Computed values

Fe4ZrP2 in P42/mnm was studied in DFT (r2SCAN), where its maximum on-site magnetic moment equals 2.47 μB, its volume magnetization μ0M equals 1.22 T, its unsigned degree of spin polarisation at EF equals 45 % and its E(lowest non-FM order) − E(FM) equals 37 meV per magnetic atom. Within r²SCAN+U, NiCdTeO6 in R3 is found to have a total magnetic moment per atom of 0.00 μB per atom.